Computed values

CH3C(CH2)CCH* on mixed Ru/Si-terminated RuSi(110) (CsCl structure) by rev-vdW-DF2 -> adsorption-induced change in zero-point energy 0.08 eV, q_ads (Bader) -1.56 e, Δφ on adsorption at 0.97 nm² per adsorbate -0.76 eV, wavenumber of the stiffest harmonic adsorbate mode 3088 1/cm
HCN adsorbate on the Co/Si-terminated CoSi(100) facet by rev-vdW-DF2 -> adsorption-induced change in zero-point energy 0.06 eV, q_ads (Bader) -0.74 e, Δφ on adsorption at 1.17 nm² per adsorbate -0.35 eV, wavenumber of the stiffest harmonic adsorbate mode 3061 1/cm
adsorbed HCHO on Rh(211) by rev-vdW-DF2 -> adsorption-induced change in zero-point energy 0.05 eV, q_ads (Bader) -0.36 e, Δφ on adsorption at 1.07 nm² per adsorbate 0.00 eV, wavenumber of the stiffest harmonic adsorbate mode 2922 1/cm
Ir(C2H4)2Cp adsorbed on Al/Ir-terminated IrAl(110) by rev-vdW-DF2 -> adsorption-induced change in zero-point energy 0 eV, q_ads (Bader) 0.18 e, Δφ on adsorption at 1.79 nm² per adsorbate -0.83 eV, wavenumber of the stiffest harmonic adsorbate mode 3152 1/cm